Computed values

With LDA, we obtain for orthorhombic CsRb2TaS2Se2 (Fmm2, #42) (remark: doubtful) an orientationally averaged effective hole mass (harmonic average) of 1.323 m₀. With GGA-PBEsol, we obtain for KBaHgSb (F-43m) an orientationally averaged effective hole mass (harmonic average) of 0.393 m₀, an arithmetic mean of the Voigt and Reuss shear moduli of 16.20 GPa, a Hill Young's modulus EH of 40.24 GPa, a C11 of 42.95 GPa and a C12 of 17.54 GPa. With PBEsol+U, we obtain for tetragonal AgZnPO4 (I-4, #82) (remark: doubtful) an orientationally averaged effective hole mass (harmonic average) of 4.753 m₀. With BLYP, we obtain for trigonal CaMg5Se6 (P31m, #157) an orientationally averaged effective hole mass (harmonic average) of 0.683 m₀. Calculations on monoclinic BiSb3Te6 (Pm, #6) with GLLB-SC yield an orientationally averaged effective hole mass (harmonic average) of 0.188 m₀. Calculations on triclinic CaMgP2Te5Se (P1, #1) with rev-vdW-DF2 yield an orientationally averaged effective hole mass (harmonic average) of 0.533 m₀ and a mixing energy relative to CaMgP2Se6 and CaMgP2Te6 in the R3 structure of 5.635 meV per atom. Calculations on MgCu2SiSe3Te (Cm) with HSE yield an orientationally averaged effective hole mass (harmonic average) of 0.425 m₀. With rVV10, we obtain for a two-dimensional crystal of triclinic LiCN4H2O (P-1, #2) (1 layer) (remark: doubtful) an orientationally averaged effective hole mass (harmonic average) of 6.990 m₀.